Calculated properties

CaAg2P2 (I4/mmm), (100) surface, 8.4 Å film
functional: DFT (PBE)
computed band gap E_g: 0.00 eV